DFT results

Q: What does rev-vdW-DF2 give for the reaction Ru(dmbd)(CO)* → Ru(CO)* + dmbd* on Ru(10-15) (dmbd: 2,3-dimethylbutadiene) (remark: this method missed its lab check; the saddle has no imaginary mode on a rigid slab; the barrier may be too low, as DFT didn't follow the whole path)?
A: The reaction barrier measured from the adsorbed reactant is 0.41 eV.